Computed values

## InGaCu2Se4 in I-4, biaxial ε_∥ = -1.2%, (001) plane
r2SCAN results
remark: doubtful: it includes the strain energy of another functional's geometry
elastic strain energy: 3.348 meV atom⁻¹

## Fe4RbCsAs4 in Cmmm, -3.6% biaxial strain parallel to (100), zero out-of-plane strain
PBEsol results
remark: doubtful: it includes the strain energy of another functional's geometry
elastic strain energy: -4.529 meV atom⁻¹

## Ruddlesden-Popper ZrBa2O4, +3% [110] uniaxial strain, lateral dimensions fixed
PET-OMAD-S+D3(BJ) (machine-learned potential) results
elastic strain energy: 8.840 meV atom⁻¹
σ (uniaxial, tension positive): 5.555 GPa

## rhombohedral germanium monotelluride, biaxial ε_∥ = -2%, (0001) plane
PBE results
elastic strain energy: 6.337 meV atom⁻¹
average in-plane normal stress (+ tensile, − compressive): -1.785 GPa

## zircon thorium germanate, -3% [100] uniaxial strain, lateral dimensions fixed
r2SCAN results
elastic strain energy: 13.08 meV atom⁻¹
σ (uniaxial, tension positive): -10.13 GPa

## delafossite CuAlO2 in R-3m, -1.6% biaxial strain in the (0001) plane
PET-OMat-S (machine-learned potential) results
elastic strain energy: 5.639 meV atom⁻¹
average in-plane normal stress (+ tensile, − compressive): -5.804 GPa

## HAlO2 in Cmc21, +0.8% biaxial strain in the (010) plane
PBE+D3(BJ) results
elastic strain energy: 1.022 meV atom⁻¹
average in-plane normal stress (+ tensile, − compressive): 2.966 GPa

## antimony sulfide, sheet, isotropic in-plane strain of -0.5%
PET-OMat-S (machine-learned potential) results
elastic strain energy: 0.342 meV atom⁻¹
average in-plane stress (tensile positive): -0.415 N/m